Task: estimate the optB88-vdW//rev-vdW-DF2 result for the dissociation of adsorbed O3 into adsorbed O2 and O on Ru(0001) with 1.3 preadsorbed ethylbenzene molecules per nm² (1.59 nm² cell, PhEt: ethylbenzene) (remark: the same calculation in rev-vdW-DF2 missed its lab check on clean surfaces' barriers; no saddle, as the path falls straight to the products; a reactant or product has no intact minimum).
Answer: E_max of the proposed path vs. gas-phase reactant -3.63 eV